Computed values

compound, symmetry, theory, remark, ΔHf [eV/atom]
HfZr3C4, I4/mmm, optB88-vdW, doubtful: it includes the strain energy of another functional's geometry, -1.04